formula; space group; system; method; volume [Å³ per atom]
Fe6SnGe; P4/mmm; -; DFT (r2SCAN); 13.1
Ba3IrO5; Pnnm; -; r2SCAN+rVV10; 16.4
N4TiZr2; Pnma; -; DFT (r2SCAN); 11.5
GePd12Si5; P-62m; -; DFT (PBEsol); 14.0
Ag3Bi3NiSc; Pmm2; spin polarization neglected; r2SCAN+rVV10; 22.5
RuPoBr6; P-1; -; r2SCAN+rVV10; 31.3
BeLi2O2; Pmma; -; DFT (r2SCAN); 7.6
LaNbO5Sr; Pna21; spin polarization neglected; DFT (r2SCAN); 14.3